DFT results

1. rhombohedral TiSn3S7Se in R3m, +2% uniaxial strain along [0001]: DFT-r2SCAN energy relative to the unstrained cell 2.341 meV/atom, uniaxial stress, positive in tension 1.698 GPa
2. rhombohedral Ba2CoB2O6 in R-3m, +3.6% biaxial strain in the (0001) plane, other dimensions held: SevenNet-0 (machine-learned potential) energy relative to the unstrained cell 29.41 meV/atom, mean in-plane stress, positive in tension 9.200 GPa
3. monoclinic YLuCl2Br4 in C2, -0.75% biaxial strain in the (001) plane: rev-vdW-DF2 energy relative to the unstrained cell 0.599 meV/atom, mean in-plane stress, positive in tension -0.312 GPa
4. tetragonal Mg2HfPb in P4/mmm, +6.75% shear strain between [100] and [001]: PET-OMAD-S (machine-learned potential) energy relative to the unstrained cell 12.53 meV/atom, shear stress 2.752 GPa
5. A15 V3Al, +1.5% biaxial strain in the (001) plane: DFT-r2SCAN (remark: doubtful) energy relative to the unstrained cell -1.869 meV/atom
6. orthorhombic Au3Ag2Zn in Cmmm, -0.5% uniaxial strain along [100]: PET-MAD-S 1.6 (machine-learned potential) energy relative to the unstrained cell 0.066 meV/atom, uniaxial stress, positive in tension -0.245 GPa
7. Ge3O4 in Pbam, +3.38% shear strain between [100] and [010]: DFT-PBEsol energy relative to the unstrained cell 2.459 meV/atom, shear stress 1.813 GPa
8. orthorhombic TiCoPtAl in Pmma, -0.75% uniaxial strain along [010]: SevenNet-0 (machine-learned potential) energy relative to the unstrained cell 0.229 meV/atom, uniaxial stress, positive in tension -0.690 GPa
9. Pt2In3 in P-3m1, -2% uniaxial strain along [11-20]: DFT-r2SCAN (remark: doubtful) energy relative to the unstrained cell 2.290 meV/atom
10. tetragonal Pb4SnS4Te in I4mm, +1% uniaxial strain along [100], other dimensions held: DFT-r2SCAN energy relative to the unstrained cell 0.675 meV/atom, uniaxial stress, positive in tension 0.781 GPa
11. trigonal Gd2CN2O2 in P-3m1, -1.6% biaxial strain in the (0001) plane: SevenNet-l3i5 (machine-learned potential) energy relative to the unstrained cell 4.461 meV/atom, mean in-plane stress, positive in tension -3.089 GPa
12. orthorhombic Nb4Mn3Fe in Pmmm, -1.6% biaxial strain in the (010) plane: PET-OMat-S (machine-learned potential) energy relative to the unstrained cell 7.401 meV/atom, mean in-plane stress, positive in tension -5.202 GPa